DFT results

Calculations on Ti₃MoGa₂ (space group No. 123) with r2SCAN+rVV10 yield a density of states within about 0.2 eV of the Fermi energy of 0.533 states/eV per atom. With rev-vdW-DF2, we obtain for NbPt₂Se₃Te₃ (space group No. 156) a density of states within about 0.2 eV of the Fermi energy of 0.420 states/eV per atom.